Computed values

DFT-PBEsol run on Sr,Mo-codoped polar orthorhombic ZrO2 (Pca2₁) with 3.12% Sr and 3.12% Mo on the cation sites, zero stress, one Zr30SrMoO64 SQS supercell, coherent switching, oxygen moving across the cation planes, Pbcm pathway (remark: the same calculation in r2SCAN+rVV10 missed its lab check; real films switch at far lower fields) finished: intrinsic coercive field from the maximum slope of the switching path, forward = 14.4 MV/cm, E_c,int from the path's maximum slope, backward direction = 15.6 MV/cm
RPBE run on Ge dangling bond with two Ge and one Si back-bond near the SiO2/Si0.25Ge0.75(001) interface, the Si0.25Ge0.75 relaxed, 0.5 Å into the Si0.25Ge0.75 from interface 2, total charge 0, reaction: Ge-H → H in one of that atom's back bonds (remark: one path at one site in one model; the products have a lower arrangement; the same calculation in HSE06 missed its lab check) finished: back-reaction barrier, E_b,rev = 0.09 eV, reaction energy, ΔE = 1.15 eV
optB88-vdW on rev-vdW-DF2 geometries run on pristine (110) facet of Ta, ordered monolayer of the thiol C18H38S (R-SH → RS* + ½ H2, R = octadecyl), 4.35 × 10¹⁴ molecules/cm², 1 per cell (remark: this kind of calculation missed its lab check; such changes were mostly too negative; noisy by about 0.05 eV) finished: work-function modification Δϕ due to the coating = -2.38 eV
DFT (r2SCAN) run on tetragonal TiAl (P4/mmm, tetragonal), Cl at a vacancy trap on the Al sublattice, Cl coordination: 4 Ti + 4 Al (remark: run without spin, though r2SCAN would give the crystal moments) finished: partial charge on chlorine from Bader analysis = -1.03 e, Cl Bader volume = 19.0 Å3